Computed values

crystal  symmetry  functional  bulk modulus in the Reuss approximation at 300 K computed with a machine-learned force field [GPa]
PbYb2  P63/mmc  a learned potential, Reuss's bound at 300 K, on a structure that the potential relaxed and DFT didn't  35.2